DFT results

Task: estimate the HSE06 on r2SCAN geometries result for an O atom (bonded to 4 In at 2.12 to 2.26 Å) in amorphous In-Zn oxide (In:Zn = 5:1) (defect-free, quenched sample 4) (remark: such values missed their lab check; a learned potential made the glass).
Answer: ¹⁷O quadrupolar coupling constant C_Q 2.30 MHz

Q: What does r²SCAN give for an O atom (neighbours Zn at 1.90 Å (which has 4 O), Zn at 2.02 Å (3 O), In at 2.10 Å (6 O), In at 2.37 Å (4 O); 3.08 Å from the defect) at an O vacancy holding one H (charge -1; as H on metal; the missing O was bonded to 4 Zn; nearest metals Zn at 1.9 Å, Zn at 1.9 Å, Zn at 2.0 Å, Zn at 2.5 Å and In at 3.0 Å) in a-In-Zn-O (cation ratio In:Zn = 1:5) (remark: such values missed their lab check; a learned potential made the glass; it may ionize in a larger cell; metals trap two of the electrons, and in HSE06 such forms are almost never as stable as charge +1)?
A: The ¹⁷O quadrupolar coupling constant C_Q is 2.91 MHz and the quadrupolar asymmetry is 0.67.

Q: What does HSE06 on r2SCAN geometries give for an O atom (bonded to 2 In and 1 Ga; 2.36 Å from the defect) at interstitial H (charge +1; as a hydroxyl; nearest metals In at 2.6 Å, In at 2.6 Å, In at 2.6 Å, Ga at 2.7 Å and In at 2.8 Å) in amorphous InGaZnO_x (In/Ga/Zn molar ratio 3/1/1) (remark: such values missed their lab check; a learned potential made the glass; includes a lasting rearrangement of the glass)?
A: The ¹⁷O quadrupolar coupling constant C_Q is 4.19 MHz.

Task: estimate the LAK on r2SCAN geometries result for an O atom (of a hydroxyl; neighbours Ga at 1.89 Å (which has 4 O), Ga at 2.14 Å (5 O); H at 0.979 Å; 0.98 Å from the defect) at interstitial H (charge +1; as a hydroxyl; nearest metals Ga at 2.3 Å, Ga at 2.6 Å, Ga at 2.7 Å, Ga at 3.1 Å and Ga at 3.3 Å) in a-Ga-Zn-O (cation ratio Ga:Zn = 2:1) (remark: such values missed their lab check; a learned potential made the glass; includes a lasting rearrangement of the glass; the sign means little, as η is near 1).
Answer: ¹⁷O quadrupolar coupling constant C_Q 6.15 MHz and quadrupolar asymmetry 0.96

Q: What does r²SCAN give for an O atom (bonded to 4 In; 3.46 Å from the defect) at interstitial H (charge -1; as a hydroxyl; nearest metals In at 2.4 Å, Ga at 2.5 Å, In at 2.8 Å, In at 2.8 Å and In at 3.2 Å) in amorphous InGaZnO_x (In/Ga/Zn molar ratio 2/1/1) (remark: such values missed their lab check; a learned potential made the glass; it may ionize in a larger cell; metals trap two of the electrons, and in HSE06 such forms are almost never as stable as charge +1; includes a lasting rearrangement of the glass)?
A: The ¹⁷O quadrupolar coupling constant C_Q is 2.48 MHz and the quadrupolar asymmetry is 0.67.

Q: What does HSE06 on r2SCAN geometries give for an O atom (bonded to 2 In and 2 Ga at 1.86 to 2.26 Å) in a-In-Ga-O (cation ratio In:Ga = 2:1) (quenched structure 8, no defects) (remark: such values missed their lab check; a learned potential made the glass)?
A: The ¹⁷O quadrupolar coupling constant C_Q is -2.49 MHz.

Task: estimate the HSE06 on r2SCAN geometries result for an O atom (bonded to 3 In; 2.78 Å from the defect) at an O vacancy (charge +2; the missing O was bonded to 2 In and 1 Ga; nearest metals In at 2.3 Å, Ga at 2.6 Å, In at 2.8 Å, Zn at 3.0 Å and In at 3.8 Å) in amorphous In-Ga-Zn oxide (In:Ga:Zn = 4:1:1) (remark: such values missed their lab check; a learned potential made the glass).
Answer: ¹⁷O quadrupolar coupling constant C_Q 5.91 MHz

Q: What does LAK on r2SCAN geometries give for an O atom (bonded to 3 In and 1 Zn; to 2 In and 1 Zn without the defect; 2.63 Å from the defect) at interstitial H (charge -1; as H on metal; nearest metals Zn at 1.7 Å, Zn at 1.8 Å, Ga at 3.1 Å, Zn at 3.1 Å and Ga at 3.2 Å) in amorphous InGaZnO_x (In/Ga/Zn molar ratio 3/2/1) (remark: such values missed their lab check; a learned potential made the glass; usually not the lowest form at this charge)?
A: The ¹⁷O quadrupolar coupling constant C_Q is 1.84 MHz.

Task: estimate the HSE06 on r2SCAN geometries result for an O atom (bonded to 2 In, 1 Ga and 1 Zn; 3.72 Å from the defect) at interstitial H (charge +1; as a hydroxyl; nearest metals Ga at 2.4 Å, Zn at 2.5 Å, In at 2.9 Å, Zn at 3.0 Å and Ga at 3.3 Å) in a-InGaZnO$_4$ (cooling rate 3 K/ps) (remark: such values missed their lab check; a learned potential made the glass).
Answer: ¹⁷O quadrupolar coupling constant C_Q -1.80 MHz

Q: What does r²SCAN give for an O atom (bonded to 3 Ga and 1 Zn; to 2 Ga and 1 Zn without the defect; 3.81 Å from the defect) at interstitial H (charge -1; as a hydroxyl; nearest metals Zn at 2.2 Å, Zn at 2.3 Å, Ga at 2.4 Å, Ga at 2.5 Å and Zn at 2.6 Å) in a-Ga-Zn-O (cation ratio Ga:Zn = 1:1) (remark: such values missed their lab check; a learned potential made the glass; metals trap two of the electrons; includes a lasting rearrangement of the glass)?
A: The ¹⁷O quadrupolar coupling constant C_Q is 3.83 MHz and the quadrupolar asymmetry is 0.29.

Q: What does HSE06 on r2SCAN geometries give for an O atom (bonded to 1 Ga and 3 Zn; 3.41 Å from the defect) at an O vacancy (charge +2; the missing O was bonded to 3 Zn; nearest metals Zn at 2.1 Å, Zn at 2.7 Å, Zn at 2.7 Å, Ga at 3.2 Å and Zn at 3.3 Å) in amorphous Ga-Zn oxide (Ga:Zn = 1:2) (remark: such values missed their lab check; a learned potential made the glass; includes a lasting rearrangement of the glass; the sign means little, as η is near 1)?
A: The ¹⁷O quadrupolar coupling constant C_Q is -1.43 MHz.

Task: estimate the LAK on r2SCAN geometries result for an O atom (bonded to 4 In; 2.66 Å from the defect) at an O vacancy with one H 2.8 Å away (charge -1; as H on metal; the missing O was bonded to 4 In; the metals nearest to the vacant site are In at 1.8 Å, In at 2.1 Å, In at 2.1 Å, In at 2.6 Å and In at 3.7 Å) in a-In$_2$O$_3$ (remark: such values missed their lab check; a learned potential made the glass; it may ionize in a larger cell; metals trap two of the electrons, and in HSE06 such forms are almost never as stable as charge +1).
Answer: ¹⁷O quadrupolar coupling constant C_Q 2.58 MHz

Task: estimate the r²SCAN result for an O atom (bonded to 2 Ga and 1 Zn; 3.61 Å from the defect) at interstitial H (charge -1; as H on metal; nearest metals Ga at 1.6 Å, Ga at 2.1 Å, In at 3.1 Å, Ga at 3.3 Å and Ga at 3.4 Å) in amorphous InGaZnO_x (In/Ga/Zn molar ratio 1/4/1) (remark: such values missed their lab check; a learned potential made the glass; usually not the lowest form at this charge; includes a lasting rearrangement of the glass).
Answer: ¹⁷O quadrupolar coupling constant C_Q 5.62 MHz and quadrupolar asymmetry 0.32

Q: What does r²SCAN give for an O atom (bonded to 2 In and 2 Zn; 3.58 Å from the defect) at an O vacancy holding one H (charge +1; as H on metal; the missing O was bonded to 1 In and 3 Zn; nearest metals Zn at 1.9 Å, Zn at 2.0 Å, In at 2.3 Å, Zn at 2.6 Å and Zn at 3.4 Å) in a-In-Zn-O (cation ratio In:Zn = 1:2) (remark: such values missed their lab check; a learned potential made the glass)?
A: The ¹⁷O quadrupolar coupling constant C_Q is -3.77 MHz and the quadrupolar asymmetry is 0.57.

Task: estimate the HSE06 on r2SCAN geometries result for an O atom (bonded to 4 Zn; 3.11 Å from the defect) at an O vacancy holding two H (charge +2; as one H on metal and a hydroxyl; the missing O was bonded to 4 Zn; nearest metals Zn at 1.9 Å, Zn at 2.0 Å, Zn at 2.4 Å, Zn at 2.7 Å and Zn at 3.5 Å) in amorphous Ga-Zn oxide (Ga:Zn = 1:5) (remark: such values missed their lab check; a learned potential made the glass; the sign means little, as η is near 1).
Answer: ¹⁷O quadrupolar coupling constant C_Q -1.46 MHz

Q: What does LAK on r2SCAN geometries give for an O atom (bonded to 2 In and 2 Zn; 2.65 Å from the defect) at an O vacancy with one H 2.2 Å away (charge -1; as H on metal; the missing O was bonded to 2 In and 1 Zn; the metals nearest to the vacant site are In at 1.6 Å, In at 1.8 Å, Zn at 2.3 Å, In at 3.2 Å and In at 3.3 Å) in amorphous In-Zn oxide (In:Zn = 1:1) (remark: such values missed their lab check; a learned potential made the glass; the structure isn't a minimum in HSE06; it may ionize in a larger cell; metals trap two of the electrons, and in HSE06 such forms are almost never as stable as charge +1)?
A: The ¹⁷O quadrupolar coupling constant C_Q is -1.05 MHz.

Task: estimate the HSE06 on r2SCAN geometries result for an O atom (bonded to 3 Ga and 1 Zn; to 3 Ga without the defect; 3.45 Å from the defect) at interstitial H (charge +1; as a hydroxyl; nearest metals Ga at 2.5 Å, Ga at 2.6 Å, Ga at 2.6 Å, Ga at 2.7 Å and Ga at 3.3 Å) in amorphous Ga-Zn oxide (Ga:Zn = 5:1) (remark: such values missed their lab check; a learned potential made the glass; includes a lasting rearrangement of the glass).
Answer: ¹⁷O quadrupolar coupling constant C_Q 4.26 MHz

Task: estimate the HSE06 on r2SCAN geometries result for an O atom (bonded to 1 In and 2 Ga; to 1 In and 1 Ga without the defect; 3.47 Å from the defect) at interstitial H (charge -1; as H on metal; nearest metals Ga at 1.7 Å, Ga at 1.8 Å, Ga at 2.7 Å, Ga at 3.2 Å and Ga at 3.2 Å) in amorphous In-Ga oxide (In:Ga = 1:5) (remark: such values missed their lab check; a learned potential made the glass; usually not the lowest form at this charge).
Answer: ¹⁷O quadrupolar coupling constant C_Q 5.87 MHz

Q: What does LAK on r2SCAN geometries give for an O atom (bonded to 3 In and 1 Zn; 3.03 Å from the defect) at an O vacancy with one H 2.2 Å away (charge -1; as H on metal; the missing O was bonded to 2 In and 2 Ga; the metals nearest to the vacant site are In at 1.5 Å, Zn at 1.7 Å, In at 2.3 Å, Ga at 2.8 Å and Ga at 3.7 Å) in amorphous InGaZnO_x (In/Ga/Zn molar ratio 4/2/3) (remark: such values missed their lab check; a learned potential made the glass; metals trap two of the electrons, and in HSE06 such forms are almost never as stable as charge +1; the sign means little, as η is near 1)?
A: The ¹⁷O quadrupolar coupling constant C_Q is 1.64 MHz.

Q: What does r²SCAN give for an O atom (bonded to 4 In; 2.89 Å from the defect) at an O vacancy holding one H (charge +1; as H on metal; the missing O was bonded to 2 In and 2 Zn; nearest metals Zn at 1.7 Å, In at 2.0 Å, In at 2.6 Å, Zn at 2.8 Å and Zn at 3.0 Å) in amorphous InGaZnO_x (In/Ga/Zn molar ratio 5/1/6) (remark: such values missed their lab check; a learned potential made the glass; the sign means little, as η is near 1)?
A: The ¹⁷O quadrupolar coupling constant C_Q is 3.41 MHz and the quadrupolar asymmetry is 0.99.

Q: What does LAK on r2SCAN geometries give for an O atom (bonded to 1 In, 1 Ga and 2 Zn; to 1 Ga and 2 Zn without the defect; 3.08 Å from the defect) at an O vacancy (charge 0; the missing O was bonded to 1 In, 1 Ga and 1 Zn; nearest metals In at 1.3 Å, Ga at 1.7 Å, Zn at 3.2 Å, In at 3.4 Å and Zn at 3.5 Å) in amorphous In-Ga-Zn oxide (In:Ga:Zn = 1:2:1) (remark: such values missed their lab check; a learned potential made the glass; includes a lasting rearrangement of the glass; the sign means little, as η is near 1)?
A: The ¹⁷O quadrupolar coupling constant C_Q is -4.02 MHz.

Task: estimate the LAK on r2SCAN geometries result for an O atom (bonded to 1 Ga and 2 Zn; 3.84 Å from the defect) at an O vacancy (charge +2; the missing O was bonded to 2 Ga and 1 Zn; nearest metals Ga at 1.7 Å, Ga at 2.3 Å, Zn at 2.5 Å, Ga at 3.4 Å and Zn at 3.7 Å) in amorphous InGaZnO_x (In/Ga/Zn molar ratio 2/3/1) (remark: such values missed their lab check; a learned potential made the glass; includes a lasting rearrangement of the glass).
Answer: ¹⁷O quadrupolar coupling constant C_Q 3.51 MHz

Q: What does LAK on r2SCAN geometries give for an O atom (bonded to 2 In and 2 Zn; 2.71 Å from the defect) at an O vacancy with one H 3.7 Å away (charge +1; as H on metal; the missing O was bonded to 3 In and 2 Zn; the metals nearest to the vacant site are Zn at 2.2 Å, In at 2.2 Å, In at 2.3 Å, In at 2.5 Å and Zn at 2.5 Å) in amorphous InGaZnO_x (In/Ga/Zn molar ratio 2/1/3) (remark: such values missed their lab check; a learned potential made the glass)?
A: The ¹⁷O quadrupolar coupling constant C_Q is 2.33 MHz.

Task: estimate the r²SCAN result for an O atom (bonded to 1 In and 2 Ga; 2.84 Å from the defect) at an O vacancy with one H 3.6 Å away (charge -1; as H on metal; the missing O was bonded to 3 In and 1 Ga; the metals nearest to the vacant site are Ga at 1.3 Å, In at 1.7 Å, In at 2.6 Å, In at 2.6 Å and In at 3.7 Å) in a-In-Ga-O (cation ratio In:Ga = 3:1) (remark: such values missed their lab check; a learned potential made the glass; metals trap two of the electrons, and in HSE06 such forms are almost never as stable as charge +1).
Answer: ¹⁷O quadrupolar coupling constant C_Q 5.70 MHz and quadrupolar asymmetry 0.82